Relaxed structures from a DFT study of interstitial F in amorphous Ga-Zn oxide (Ga:Zn = 1:2)

They can include metastable forms and reference structures, such as a clean host or a free molecule. Learned potentials proposed many of the starting structures, and made any amorphous part.

A periodic cell (FGa24O84Zn48, charge -1), relaxed in r2SCAN:
157
Lattice="12.6194 0 0 0 12.6194 0 0 0 12.6194" pbc="T T T"
O 3.117 0.012 0.032
O 3.17 3.294 0.233
O 8.412 12.202 0.21
Ga 9.914 0.609 0.271
Zn 2.038 1.724 0.255
Zn 11.772 10.313 0.268
Zn 3.518 7.429 0.365
O 1.741 8.456 0.38
Ga 2.514 10.837 0.369
O 6.733 9.426 0.453
F 9.706 5.582 0.592
Zn 7.677 7.701 0.905
Zn 4.794 0.525 0.968
O 11.997 3.717 1.036
Zn 8.386 10.443 0.988
O 2.279 5.973 1.123
O 9.442 8.648 1.055
Ga 6.039 3.62 1.447
Ga 5.157 9.728 1.381
O 11.762 7.118 1.55
Ga 1.033 7.224 1.603
O 0.889 1.164 1.716
Ga 3.13 4.472 1.681
O 10.342 1.399 1.875
O 4.913 5.026 1.891
O 5.373 2.005 2.017
Ga 12.028 2.178 2.038
Zn 11.222 5.209 2.077
O 4.452 8.166 2.096
O 11.875 9.905 2.089
O 2.213 10.874 2.19
O 5.224 11.427 2.159
Ga 10.736 8.534 2.421
O 7.522 3.848 2.515
O 7.367 6.994 2.709
O 8.102 10.426 2.913
Zn 1.607 12.604 3.009
Zn 5.387 6.464 3.143
Zn 0.892 9.788 3.087
O 2.804 3.596 3.234
Zn 6.85 11.901 3.174
O 8.002 0.714 3.31
Ga 8.038 5.373 3.424
O 1.476 7.727 3.364
Zn 4.209 2.302 3.541
O 9.839 5.373 3.519
O 0.018 5.227 3.626
Ga 9.763 1.154 3.688
Zn 8.018 8.587 3.685
O 3.356 0.615 3.8
Zn 7.372 2.418 3.846
O 11.928 2.509 3.83
Zn 3.401 8.334 3.836
Zn 4.048 11.436 3.824
Zn 1.01 3.583 3.951
O 10.007 8.785 4.094
O 10.654 12.29 4.212
Zn 9.484 10.831 4.256
Zn 10.757 3.971 4.471
Ga 0.651 6.572 4.708
O 9.206 2.569 4.83
O 6.698 5.416 4.756
O 4.401 6.992 4.845
O 6.537 8.841 4.841
O 3.31 9.998 4.829
O 0.356 9.664 4.895
O 1.216 12.138 4.938
O 5.744 2.259 4.991
O 5.778 11.803 5.034
Zn 2.276 1.047 5.456
Zn 11.976 12.287 5.565
O 1.611 2.823 5.665
Zn 6.193 7.138 5.71
Zn 11.355 9.011 5.655
O 1.919 5.85 5.827
Ga 1.769 10.345 5.79
Ga 6.644 10.335 5.847
O 11.999 7.221 5.906
O 8.43 10.786 5.94
Ga 5.46 0.739 6.043
Zn 6.113 3.968 5.963
Zn 2.756 4.231 6.241
O 11.136 4.03 6.398
Zn 3.301 7.059 6.51
O 11.11 10.687 6.724
O 3.748 0.919 6.773
Zn 12.591 2.792 6.767
Zn 9.357 3.222 6.771
O 12.093 0.966 6.962
Zn 11.272 5.854 7.025
O 4.421 3.828 7.11
O 2.118 8.568 7.078
O 7.62 4.021 7.18
O 7.216 7.154 7.355
Ga 9.407 10.667 7.498
O 1.662 11.067 7.522
O 6.177 9.916 7.572
O 6.284 0.483 7.668
Ga 7.87 5.583 8.114
Zn 2.899 12.383 8.088
O 9.715 5.721 8.233
O 4.035 6.585 8.214
Ga 0.753 7.89 8.188
Zn 3.905 2.378 8.346
Zn 12.442 10.939 8.251
Zn 10.885 0.663 8.361
Zn 7.979 0.844 8.383
O 1.025 3.224 8.422
O 0.068 6.208 8.435
O 9.577 2.178 8.477
Ga 7.207 8.646 8.477
Zn 4.986 4.989 8.612
O 8.99 9.209 8.581
Zn 2.851 9.688 8.632
O 9.348 12.136 8.565
O 12.076 9.081 8.663
Zn 5.765 11.466 8.679
O 3.903 11.154 9.329
Ga 0.687 4.75 9.381
O 2.915 1.136 9.472
Zn 1.014 1.635 9.47
O 6.633 5.466 9.521
O 12.452 12.51 9.494
O 1.907 8.363 9.749
Zn 10.534 8.615 9.737
Zn 3.124 6.852 9.877
O 4.705 3.389 9.975
Ga 10.309 5.429 9.962
O 6.294 8.344 10.057
O 7.506 1.68 10.242
Ga 9.153 2.554 10.24
O 2.121 5.241 10.337
O 6.659 11.191 10.32
O 11.781 4.396 10.387
O 8.987 4.305 10.584
O 10.004 7.032 10.703
Ga 6.105 6.681 10.822
Zn 3.867 12.596 10.796
Ga 5.981 2.525 10.994
Zn 3.448 4.317 11.278
Zn 0.866 8.901 11.273
Zn 5.819 9.801 11.264
Ga 0.052 12.473 11.335
O 4.333 6.508 11.425
Zn 7.229 12.593 11.391
O 0.612 1.649 11.45
O 11.577 8.988 11.529
O 10.207 1.9 11.582
O 5.422 0.883 11.688
Zn 11.795 3.118 11.849
O 1.066 10.947 11.81
Zn 8.141 4.856 12.193
O 6.664 3.549 12.349
O 7.141 6.449 12.274
Zn 10.604 7.482 12.442
O 11.264 12.083 12.412
O 4.102 9.937 12.453

A periodic cell (FGa24O84Zn48, charge -1), relaxed in HSE06:
157
Lattice="12.6194 0 0 0 12.6194 0 0 0 12.6194" pbc="T T T"
O 3.119 0.036 0.028
O 3.158 3.301 0.237
O 8.426 12.195 0.198
Ga 9.918 0.609 0.266
Zn 2.022 1.732 0.26
Zn 11.786 10.328 0.266
Zn 3.508 7.409 0.38
O 1.734 8.426 0.388
Ga 2.521 10.873 0.37
O 6.723 9.424 0.46
F 9.697 5.577 0.598
Zn 7.669 7.696 0.903
Zn 4.807 0.524 0.964
O 11.979 3.708 1.036
Zn 8.379 10.439 0.986
O 2.275 5.96 1.14
O 9.437 8.646 1.055
Ga 6.035 3.626 1.449
Ga 5.143 9.733 1.374
O 11.759 7.121 1.554
Ga 1.028 7.205 1.613
O 0.885 1.179 1.728
Ga 3.132 4.465 1.69
O 10.345 1.386 1.874
O 4.91 5.025 1.897
O 5.363 2.016 2.008
Ga 12.019 2.179 2.041
Zn 11.225 5.211 2.085
O 4.451 8.174 2.092
O 11.869 9.905 2.084
O 2.2 10.886 2.181
O 5.222 11.423 2.16
Ga 10.735 8.537 2.41
O 7.509 3.851 2.52
O 7.37 6.989 2.71
O 8.106 10.424 2.911
Zn 1.61 12.609 3.009
Zn 0.888 9.778 3.074
O 2.812 3.594 3.241
Zn 5.388 6.46 3.154
Zn 6.851 11.883 3.188
O 7.988 0.714 3.274
Ga 8.037 5.37 3.423
O 1.475 7.734 3.362
Zn 4.213 2.295 3.538
O 9.833 5.346 3.522
O 0.046 5.244 3.595
Ga 9.74 1.134 3.673
Zn 8.024 8.585 3.678
O 3.356 0.615 3.811
Zn 7.37 2.409 3.835
O 11.934 2.525 3.823
Zn 3.404 8.334 3.835
Zn 4.054 11.441 3.828
Zn 1.011 3.595 3.953
O 10.012 8.783 4.081
O 10.638 12.289 4.209
Zn 9.489 10.815 4.261
Zn 10.732 3.938 4.475
Ga 0.655 6.571 4.7
O 9.198 2.539 4.828
O 6.702 5.416 4.756
O 3.299 10.006 4.82
O 4.412 7.008 4.854
O 6.561 8.842 4.851
O 0.36 9.676 4.89
O 1.209 12.15 4.94
O 5.753 2.25 4.998
O 5.788 11.796 5.043
Zn 2.279 1.054 5.459
Zn 11.369 9 5.645
Zn 11.964 12.295 5.558
O 1.605 2.826 5.671
Zn 6.21 7.14 5.71
O 1.932 5.854 5.806
Ga 1.763 10.37 5.775
O 11.984 7.201 5.873
Ga 6.657 10.331 5.853
O 8.434 10.787 5.945
Ga 5.466 0.732 6.045
Zn 6.118 3.963 5.963
Zn 2.754 4.232 6.236
O 11.124 4.029 6.395
Zn 3.293 7.065 6.517
O 11.11 10.677 6.724
O 3.758 0.913 6.771
Zn 12.581 2.786 6.77
Zn 9.356 3.215 6.777
O 12.066 0.965 6.958
Zn 11.271 5.855 7.024
O 4.422 3.827 7.109
O 2.11 8.564 7.092
O 7.624 4.03 7.177
O 7.226 7.153 7.362
Ga 9.413 10.664 7.497
O 1.671 11.069 7.511
O 6.19 9.908 7.571
O 6.285 0.474 7.667
Ga 7.875 5.584 8.115
Zn 2.911 12.38 8.088
O 9.715 5.724 8.241
O 4.032 6.579 8.218
Ga 0.762 7.896 8.214
Zn 12.452 10.937 8.239
Zn 3.933 2.367 8.344
Zn 10.878 0.659 8.371
Zn 7.977 0.835 8.394
O 0.985 3.227 8.436
O 0.082 6.212 8.423
O 9.567 2.172 8.485
Ga 7.216 8.643 8.479
Zn 4.985 4.987 8.612
O 8.991 9.214 8.582
Zn 2.847 9.689 8.626
O 9.345 12.128 8.561
O 12.083 9.083 8.669
Zn 5.77 11.449 8.68
O 3.904 11.157 9.322
Ga 0.676 4.757 9.383
O 2.918 1.139 9.465
Zn 1.022 1.642 9.481
O 6.632 5.472 9.514
O 12.454 12.509 9.492
Zn 10.538 8.627 9.745
O 1.912 8.367 9.76
Zn 3.122 6.846 9.881
O 4.713 3.381 9.981
Ga 10.303 5.436 9.968
O 6.301 8.341 10.052
O 7.505 1.687 10.248
Ga 9.148 2.557 10.241
O 2.121 5.23 10.327
O 6.653 11.196 10.326
O 11.78 4.421 10.4
O 8.99 4.305 10.584
O 10.021 7.037 10.705
Ga 6.102 6.682 10.815
Zn 3.871 12.604 10.794
Ga 5.986 2.524 11.004
Zn 3.439 4.302 11.272
Zn 0.878 8.9 11.295
Zn 5.838 9.792 11.268
Ga 0.05 12.474 11.326
O 0.605 1.647 11.45
O 4.336 6.52 11.424
Zn 7.237 12.594 11.387
O 11.585 8.996 11.535
O 10.197 1.903 11.582
O 5.431 0.883 11.689
Zn 11.784 3.126 11.847
O 1.07 10.959 11.821
Zn 8.137 4.859 12.188
O 7.145 6.456 12.257
O 6.658 3.553 12.354
Zn 10.61 7.495 12.442
O 11.266 12.09 12.4
O 4.098 9.969 12.455
